Simulation summary

tetragonal MoPd3 (100) (I4/mmm), 5.7 Å film by vdW-DF3-opt2 => surface energy per unit area 2.47 J/m^2
cubic Ta2WMn (110) (Fm-3m), 4.4 Å film by DFT (r2SCAN) => surface energy per unit area 2.99 J/m^2
Y2Cr2C3 (C2/m), (010) surface, 6.7 Å film by MACE-MPA-0 (machine-learned potential) => surface energy per unit area 1.97 J/m^2
tetragonal Au3InSb2 (100) (I4/mmm), 4.0 Å film by r²SCAN+SOC (remark: doubtful: it includes the strain energy of another functional's geometry) => surface energy per unit area 0.45 J/m^2
rhombohedral BaVF6 (11-20) (R-3), 3.7 Å film by DFT-PBEsol => surface energy per unit area 0.24 J/m^2
CoNi5 (P-6m2), (11-20) surface, 3.7 Å film by hybrid DFT (HSE06) (remark: doubtful: it includes the strain energy of another functional's geometry) => surface energy per unit area 1.59 J/m^2
VFe2Pt3 (P4/mmm), (101) surface, 10.5 Å film by PET-OMat-S (machine-learned potential) => surface energy per unit area 2.18 J/m^2
tetragonal HfNb2CN2 (110) (I4mm), 4.4 Å film by DFT (r2SCAN) => surface energy per unit area 1.52 J/m^2
Pt3Ni2Au (P4/mmm), (110) surface, 7.7 Å film by MACE-MPA-0 (machine-learned potential) => surface energy per unit area 1.73 J/m^2
Hf4GePN2 (P-6m2), (11-20) surface, 4.9 Å film by r²SCAN+SOC (remark: doubtful: it includes the strain energy of another functional's geometry) => surface energy per unit area 1.82 J/m^2
trigonal Pt7Au2 (0001) (P-31m), 13.7 Å film by DFT-PBEsol => surface energy per unit area 1.75 J/m^2
orthorhombic Ta2NbWRu2 (100) (Cmmm), 8.9 Å film by DFT-PBEsol => surface energy per unit area 2.80 J/m^2